{"formula": "Ir₂K₆O₉", "sg": "Pmmn, No. 59", "xc": "DFT (r2SCAN)", "remark": "the crystal is unstable", "O₂ release energy [eV per molecule]": 1.16}
{"formula": "Hg8Cd7PdO16", "sg": "P21/c", "case": "species: O2", "xc": "hybrid DFT (HSE06)", "O₂ release energy [eV per molecule]": 0.95, "first-step weight loss due to O₂ release [%]": 0.9}
{"formula": "CuAgO₂", "sg": "C2/m, No. 12", "xc": "DFT (r2SCAN)", "remark": "the crystal is unstable", "O₂ release energy [eV per molecule]": 0.78}
{"formula": "CsTlW2O8", "sg": "P-3", "xc": "r²SCAN+U", "remark": "the crystal is unstable", "O₂ release energy [eV per molecule]": -3.80}
{"formula": "ordered Ba₁.₇₅Sr₀.₂₅CoSbO₆", "sg": "Amm2, No. 38", "xc": "r²SCAN+U", "remark": "the crystal is unstable", "O₂ release energy [eV per molecule]": -9.56}
{"formula": "scheelite-type potassium perruthenate", "xc": "DFT (r2SCAN)", "O₂ release energy [eV per molecule]": 0.40, "first-step weight loss due to O₂ release [%]": 4.6}
{"formula": "Nb₂Ti₂₄O₅₃", "sg": "C2, No. 5", "xc": "r²SCAN+U", "remark": "the crystal is unstable", "O₂ release energy [eV per molecule]": -9.60}
{"formula": "NiZnBa₂O₅", "sg": "P6̄m2, No. 187", "xc": "r²SCAN+U", "remark": "the crystal is unstable", "O₂ release energy [eV per molecule]": 0.42}
{"formula": "W₃Tl₂O₁₂", "sg": "Pbcn, No. 60", "xc": "r²SCAN+U", "remark": "the crystal is unstable", "O₂ release energy [eV per molecule]": -1.03}
{"formula": "Sr6CuFe2WO14", "sg": "C2", "xc": "r²SCAN+U", "remark": "the crystal is unstable", "O₂ release energy [eV per molecule]": -0.93}